Ga₅AlP₃N₃ (P3m1) by r2SCAN => volume 15.6 Å³ per atom
Ta3Mo (Fm-3m) by PBEsol => electron-phonon coupling constant λ 0.621, electrons' mean free path at 300 K 5.709 nm
Ga₂B₂P₃Sb (R3m) by PBEsol => transverse speed of sound in a polycrystal 3.901 km/s, elastic Debye temperature 496.6 K
CsSn₄Bi₃ (P4/mmm) by HSE06 => energy of formation 0.00 eV per atom